formula; symmetry; theory; lattice constant a [Å]; lattice constant c [Å]; density [g/cm³]; mean distance to the nearest neighbour [Å]; shortest distance from Mg to its first shell of neighbours [Å]; longest distance from Mg to its first shell of neighbours [Å]
Mg2In2O5; No. 160; r²SCAN; 3.449; 33.86; 5.115; 2.017; 1.954; 2.059